First-principles data

titanium niobium nitride (Ti3Nb2N5) (No. 71), +1% biaxial strain in the (001) plane | r2SCAN | density of states within about 0.2 eV of the Fermi level: 0.459 states/eV per atom | mean in-plane stress, positive in tension: 5.165 GPa
hcp Hf, -1% uniaxial strain along [11-20] | PBEsol | density of states within about 0.2 eV of the Fermi level: 0.805 states/eV per atom | mean Fermi velocity: 3.915 10⁵ m/s